r²SCAN+rVV10 run on AlCd2LiMg4Te8 (I-4m2) finished: energy of formation = -0.82 eV/atom
r²SCAN run on AlFeNbOs (F-43m) finished: energy of formation = -0.38 eV/atom
r²SCAN run on MgNa2O12Si4Sn (P2/c) finished: energy of formation = -2.76 eV/atom
r²SCAN run on AlZn (R-3m) finished: energy of formation = 0.02 eV/atom
r²SCAN run on MgN3SrTa (Cmcm) finished: energy of formation = -1.33 eV/atom
r²SCAN run on BiBr4Cu (P4_122) finished: energy of formation = -0.66 eV/atom
r²SCANh run on NaCaMnV2(PO4)3 (C2/c) finished: energy of formation = -2.67 eV/atom
r²SCAN run on CaHf2N3 (C2/m) finished: energy of formation = -1.84 eV/atom
HSE06 run on BaCl2Ga2Ge2Mg3O10 (P-1) finished: energy of formation = -2.29 eV/atom
PBEsol run on La2N4ThY (R-3m) finished: energy of formation = -1.59 eV/atom
r²SCAN+rVV10 run on H4InKS4 (I-4) finished: energy of formation = -0.57 eV/atom
HSE06 run on InMg4SbTe4 (Cm) finished: energy of formation = -0.83 eV/atom